At the PBEsol level, MnFe2Pt in I4/mmm (remark: not the ground state) shows an E_form of 0.02 eV per atom.